crystal  symmetry  case  method  remark  result
Mg2CdO3  P-3m1  -  DFT (r2SCAN)  -  LTC in the direction of easiest heat flow at 300 K from the phonon Boltzmann equation at the r2SCAN level 11.65 W/m·K
LiB12  I-42m  -  DFT (r2SCAN)  -  net spin moment 0.00 μB/atom
BeVO2  P3m1  -  r2SCAN+U  -  density 4.39 g/cm^3; formation energy with respect to competing phases 230 meV atom⁻¹
Ag3BiO3  R3c  -  optB86b-vdW  -  net spin moment 0.00 μB/atom
Cs4RbSiBiAs2  P21/m  -  DFT (r2SCAN)  -  ΔEf -0.54 eV atom⁻¹
BePtS2  P4_2/mmc  -  DFT (r2SCAN)  -  density 6.70 g/cm^3; formation energy with respect to competing phases 47 meV atom⁻¹
TiMoC2  I4_1/amd  -  isotropic Eliashberg theory in PBEsol  -  isotropic Migdal–Eliashberg critical temperature 19.6 K
CuCl2  Pbam  -  a learned potential, harmonic, on a structure that the potential relaxed and DFT didn't  -  MLIP-predicted lowest ω_opt(Γ) (< 0 if imaginary) -6 cm⁻¹; ML-potential frequency of the top Gamma-point phonon excluding the LO shift 340 cm⁻¹; lowest cell-doubling zone-boundary phonon frequency (MLIP, imaginary modes shown as negative) -11 cm⁻¹; largest imaginary phonon frequency from a machine-learning potential (given as negative, 0 if none) -11 cm⁻¹; MLIP maximum phonon frequency 350 cm⁻¹
LuYPt6  Fm-3m  -  DFT (r2SCAN)  -  net spin moment 0.00 μB/atom
Ti7Si4N13  R-3m  -  DFT (PBEsol)  -  density 4.39 g/cm^3; formation energy with respect to competing phases 57 meV atom⁻¹; electronic density of states at the Fermi level N(EF) 0.24 per eV per atom
ZnFeS2 (101) surface  P-4m2  -  DFT (r2SCAN)  may be polar  surface energy per unit area 0.80 J/m^2
LaBi3Ge3Se9S3  R3c  temperature: 450  DFT (r2SCAN)  -  κL along c at 450 K (r2SCAN-BTE) 0.28 W/m·K